Simulation summary

Formula & Symmetry & System & Method & Remark & Result \\
\hline
Rh2Ga2Ge & P-3m1 & - & r2SCAN meta-GGA & - & resistivity times mean free path, ρλ (along c) 13.89 10⁻¹⁶ Ω m² \\
Y2ZnNiB2N2 & P-4m2, #115 & - & r2SCAN meta-GGA & - & volume 12 Å³ per atom \\
TiZn3 & P4/mmm, #123 & - & HSE06 hybrid DFT & doubtful & mean Fermi velocity 7.218 10⁵ m/s \\
Y3Ru2Pt & P4/mmm, #123 & on the lattice of Y3Ru2Ni & HSE06 hybrid DFT & - & density of states within about 0.2 eV of the Fermi level 0.284 states/eV per atom \\
Ag2SnSb2 & R-3m, #166 & - & PET-OMat-S (machine-learned potential) & doubtful: it relaxed to a cell whose proportions differ from the given one's by over 8%; without LO-TO splitting & highest zone-center phonon 124 cm⁻¹ \\
SrPdO3 & P6322, #182 & - & SevenNet-0 (machine-learned potential) & - & formation energy -1.4 eV per atom \\
CsRbLi2Br3Cl & Amm2 & - & r2SCAN meta-GGA & - & highest zone-centre vibration of the computed cell 346.9 cm⁻¹; energy of mixing from CsRbLi2Br4 and CsRbLi2Cl4 in the Amm2 structure 9.438 meV/atom \\
CsScSeTe & R3m, #160 & - & PET-OMat-S (machine-learned potential) & - & elastic constant C44 20.71 GPa; Poisson's ratio (Hill average) 0.251; longitudinal speed of sound in a polycrystal 3.484 km/s; transverse speed of sound in a polycrystal 2.010 km/s; elastic Debye temperature 207.0 K \\